otherwise hydrogen-terminated Si(110) surface, band of the Si-H stretch of SiH bonded to three Si (one mode per cell) at the reacting site after the step NH3(g) → NH2* + H* (at two bonded surface atoms (bare Si and bare Si)), 1.3 nm² cell; DFT-PBEsol (remark: the product may have lower forms); mean length of the stretching bonds: 1.509 Å